Computed values

* Co4Pt2Cu (space group R-3m), (11-20) surface, 3.9 Å film: DFT-r2SCAN (remark: doubtful: it includes the strain energy of another functional's geometry) surface energy 2.1 J/m2
* Al3 As5 Ga1 In3 P2 (space group Cm): DFT-HSE06 formation energy -0.5 eV/atom